Calculated properties

formula  space group  system  functional  remark  result  experimental value
Np2Pd2In  P4/mbm  (100) surface, 3.8 Å film  DFT (PBEsol)  not the ground state; doubtful  mean density of states in a window of roughly ±0.2 eV centred on EF 3.372 states/eV per atom  -
Zr2ZnAl  Amm2  (010) surface, 10.1 Å film  HSE12s  -  mean density of states in a window of roughly ±0.2 eV centred on EF 0.851 states/eV per atom  -
AuLa4Br5  C2/m  (010) surface plane, 4.1 Å film  hybrid DFT (HSE06)  doubtful: it includes the strain energy of another functional's geometry  specific surface energy 0.49 J/m²  -
Ga4ZnIr  I4/mcm  neutral V_Ir, 24-atom cell  hybrid DFT (HSE06)  -  mean density of states in a window of roughly ±0.4 eV centred on EF 0.330 states/eV per atom  -
Y6Si2SbTe3  P-1  neutral V_Si, 36-atom cell  DFT (r2SCAN)  -  mean radial shift ⟨Δr⟩ of the defect's first neighbours (negative if inward) 0.127 Å; displacement d_max of the most displaced host atom 0.180 Å  -
Pt2Zr3Se10  C2/m  -  r2SCAN+D3(BJ)  -  directional harmonic mean hole mass ⟨1/mh*⟩⁻¹ 0.572 m_e  -
AlSc7N8  P2/m  C_N (site 3 of 4), 1 in 16  DFT (r2SCAN)  -  substitution energy 4.20 eV  -
InAu3Sb2  I4/mmm  (100) surface plane, 5.9 Å film  hybrid DFT (HSE06)  doubtful  mean density of states in a window of roughly ±0.2 eV centred on EF 0.406 states/eV per atom  -
AlTi3C  R-3m  -  DFT (r2SCAN)  -  unit cell dimension a 5.894 Å; unit-cell edge length c 7.216 Å  -
Mg2GeSi2O8  C2/m  -  r2SCAN+D3(BJ)  doubtful: it includes the strain energy of another functional's geometry  ΔEf -2.67 eV per atom  -
Na4MoN2SO  P1  -  PET-MAD-S 1.6 (machine-learned potential)  doubtful: the cell and its end members may not have kept one structure  mixing energy relative to Na4MoN2O2 and Na4MoN2S2 in the P-1 structure 12.15 meV atom⁻¹  -
BaGeAs2  I-42d  (110) surface plane, 7.9 Å film  DFT (PBEsol)  -  specific surface energy 0.46 J/m²  -
Ni2Zr2Ge3  Cmcm  (010) surface, 8.5 Å film  MACE-MPA-0 (machine-learned potential)  -  specific surface energy 0.71 J/m²  -
Pt8Sb  I4/mmm  (100) surface plane, 8.4 Å film  DFT (PBEsol)  -  mean density of states in a window of roughly ±0.2 eV centred on EF 1.186 states/eV per atom  -
Ta2ZrSi2  P4/mbm  (100) surface plane, 10.3 Å film  r2SCAN+D3(BJ)-ATM+SOC  -  work function 4.35 eV  -
Sn3In3Sr2BaH3  R3  -  hybrid DFT (HSE06)  -  calculated E_gap 0.85 eV  -
Al2GaN2As  P1  neutral V_Al (next to 1 N), 24-atom cell, from the pure elements  PET-OMat-S (machine-learned potential)  -  energy of formation 1.57 eV  -
AgAu  P-6m2  (11-20) surface plane, 7.1 Å film  WC  doubtful: it includes the strain energy of another functional's geometry  specific surface energy 1.34 J/m²  -
InAg2Mg  Fm-3m  Cd_Ag, 1 in 16  OFR2  doubtful  mean density of states in a window of roughly ±0.4 eV centred on EF 0.257 states/eV per atom  -
Ni2Si  P-62m  -  DFT (PBEsol)  -  ΔEf -0.62 eV per atom  Ni2Si (orthorhombic, Pnma): formation enthalpy -34.1 kcal/mol (298 K)
Cd3MgS2Se2  Amm2  neutral V_S (next to 4 Cd), 32-atom cell  DFT (r2SCAN)  -  calculated largest gap near EF 1.944 eV; calculated gap between the highest occupied and lowest unoccupied levels 1.944 eV  -
Ga3Ag3Ca  P21/m  -  r2SCAN+D4  -  calculated E_gap 0.00 eV  -
Ga4InP4Sb  Imm2  (100) surface plane, 6.0 Å film  hybrid DFT (HSE06)  -  mean nearest-neighbor separation 2.399 Å; film thickness measured between the outermost atomic centers 5.096 Å; closest atom–atom distance 2.327 Å  -
Co5Fe2Ge  Pbam  -  MACE-MPA-0 (machine-learned potential)  -  lowest ω_opt(Γ) (< 0 if imaginary) 45.62 1/cm  -
MnTl2BrCl5  I4mm  -  evGW@r2SCAN  -  calculated E_gap 3.21 eV  -
Sc2Se  P-3m1  -  DFT (r2SCAN)  -  unit cell dimension a 3.638 Å; unit-cell edge length c 5.963 Å  -
Mo3W  P2/m  Mn_W, 1 in 8  DFT (PBEsol)  -  mean density of states in a window of roughly ±0.4 eV centred on EF 0.661 states/eV per atom; spin polarization P close to the Fermi level 7.75 %; net spin magnetisation per cell 1.933 Bohr magnetons; largest local spin magnetic moment μ_spin 2.063 Bohr magnetons  -
Rh2CuAgAl8  P-1  -  r2SCAN+D3(BJ)-ATM  doubtful  mean density of states in a window of roughly ±0.4 eV centred on EF 0.254 states/eV per atom  -
SnCd2Pb2Se5  R-3m  (010) surface plane, 8.4 Å film  hybrid DFT (HSE06)  -  ionization potential 5.05 eV  -
TiHfN  P3m1  neutral V_Hf, 27-atom cell, from the pure elements  r2SCAN+SOC  doubtful: it includes the strain energy of another functional's geometry  energy of formation 3.68 eV  -
Cd2Ag3Au4  C2/m  -  DFT (PBEsol)  -  θD from elastic constants 207.6 K  -
ZnRhRuTi  -  (110)-oriented film, about 8 Å thick, with Ni for the outermost Rh  hybrid DFT (HSE06)  -  work function 4.34 eV  -